Ca6HfO8 in Fm-3m; r2SCAN+U ΔSCF; Stokes shift ΔS for Ce³⁺ ions: 0.26 eV